According to rev-vdW-DF2, bilayer In2S3 in the α-In2Se3 structure, fourfold sides pointing away from the interface, on the sliding path from AbBcA BaCcB to AbBcA CbAaC stacking (in-plane lattice strained -2% along both axes, site letters run upward, cations lowercase and anions uppercase) (remark: not checked against measurements) has a monolayer 2D elastic constant C11 of 85.8 N/m and a monolayer 2D elastic constant C12 of 36.1 N/m.

At the LDA level, parallel-aligned 2L GaSe under interlayer sliding from AbbA-BccB to AbbA-CaaC stacking (in-plane lattice strained +4% along both axes, site letters run upward, cations lowercase and anions uppercase) (remark: not checked against measurements) shows a monolayer 2D elastic constant C11 of 59.7 N/m and a monolayer 2D elastic constant C12 of 9.2 N/m.

According to LDA, a bilayer of WSSe (S-W-Se from the bottom) on WSSe (Se-W-S from the bottom) sliding from AbA BcB to AbA CaC stacking (at +4% biaxial strain, sites lettered from the bottom, anions in capitals) (remark: not checked against measurements) has a monolayer 2D elastic constant C11 of 108.0 N/m and a monolayer 2D elastic constant C12 of 21.8 N/m.

At the LDA level, a bilayer of SnSSe (Se-Sn-S from the bottom) on SnSSe (S-Sn-Se from the bottom) sliding from AbC AcB to AbC BaC stacking (atomic planes listed from the bottom, A/B/C for anions and a/b/c for cations) (remark: not checked against measurements) shows a monolayer 2D elastic constant C11 of 72.2 N/m and a monolayer 2D elastic constant C12 of 17.8 N/m.